{"compound": "CsTiICl2", "space_group": "P4/mmm", "system": "-0.75% uniaxial strain along [100]", "method": "revPBE", "mean atomic volume [Å3/atom]": 33.5}
{"compound": "Ni3Ag", "space_group": "Fm-3m, cubic", "method": "PBE", "mass density [g cm⁻³]": 9.321, "mean nearest-neighbour distance [Å]": 2.542, "a [Å]": 5.871, "mean Ag-site bond distance (CN = 8) [Å]": 2.542}
{"compound": "ZrTi3O8", "space_group": "Immm", "system": "+1% biaxial strain in the (001) plane", "method": "r2SCAN", "a [Å]": 6.145, "unit-cell edge length b [Å]": 6.634, "lattice parameter c [Å]": 6.613, "mass density [g cm⁻³]": 4.469, "mean nearest-neighbour distance [Å]": 1.977, "min. Zr–1NN distance [Å]": 2.071}
{"compound": "NiAg", "space_group": "R-3m, rhombohedral", "method": "SevenNet-l3i5 (machine-learned potential)", "remark": "without LO-TO splitting", "ω_max(Γ) [cm^-1]": 228}
{"compound": "In2GaAlO6", "space_group": "Cm", "method": "r2SCAN+rVV10", "remark": "doubtful", "direction-averaged hole mass mh (harmonic mean) [mₑ]": 3.408}
{"compound": "LiBiO3 (lithium bismuthate)", "space_group": "R-3c, rhombohedral", "system": "+1% equibiaxial strain in (0001)", "method": "PBE0@PBE", "theoretical band gap [eV]": 2.12, "experimental value": "unstrained LiBiO3 (Pccn): band gap 1.63 eV"}
{"compound": "W5Mo", "space_group": "Cmmm, orthorhombic", "system": "-3% [100] uniaxial strain, lateral dimensions fixed", "method": "PBE", "mean nearest-neighbour distance [Å]": 2.719, "min. Mo–1NN distance [Å]": 2.712, "longest Mo–neighbour distance in the first coordination sphere [Å]": 2.733}
{"compound": "GeSi3O8", "space_group": "Cmmm, orthorhombic", "system": "+3% (010) biaxial strain, out-of-plane dimension fixed", "method": "PBE", "remark": "without LO-TO splitting", "ω_max(Γ) [cm^-1]": 827}
{"compound": "Si3Sn", "space_group": "Fm-3m", "method": "PBE", "density of states within about 0.2 eV of the Fermi energy [states/eV per atom]": 0.616, "average Fermi velocity [10⁵ m/s]": 11.32}
{"compound": "As2SeTe2", "space_group": "R3m, rhombohedral", "method": "PBE+D3(BJ)", "bulk modulus K [GPa]": 51}
{"compound": "Sn2SSe", "space_group": "Pmm2, orthorhombic", "system": "uniaxially strained by -0.5% along [010]", "method": "r2SCAN+rVV10", "ΔE vs. the undeformed cell [meV per atom]": 0.309, "uniaxial tensile stress (negative in compression) [GPa]": -0.723}
{"compound": "HfTiSi4", "space_group": "Amm2, orthorhombic", "system": "uniaxially strained by -1.2% along [100]", "method": "PET-OMat-S (machine-learned potential)", "mean atomic volume [Å3/atom]": 15.3}